Simulation summary

When antipolar orthorhombic (Pbca) ZrO2 with Sc on 6.25% of the cation sites and compensating vacancies on 1.56% of the O sites (clamped to the polar phase's (001) plane at -3% biaxial strain, in its own lowest orientation, one quasi-random Zr30Sc2O63 cell) is calculated with HSE06 on r2SCAN+rVV10 geometries (remark: not checked against measurements), the HOMO energy relative to the polar Pca2_1 film, anion-aligned is -0.24 eV and the ΔEC relative to the polar Pca21 film (aligned at the anions) is -0.12 eV.
When polar orthorhombic (Pca21) HfO2 (clamped to the polar phase's (101) plane at 0% biaxial strain, in its own lowest orientation) is calculated with HSE06 on r2SCAN+rVV10 geometries (remark: not checked against measurements), the HOMO energy relative to the polar Pca2_1 film, anion-aligned is 0.00 eV and the ΔEC relative to the polar Pca21 film (aligned at the anions) is 0.00 eV.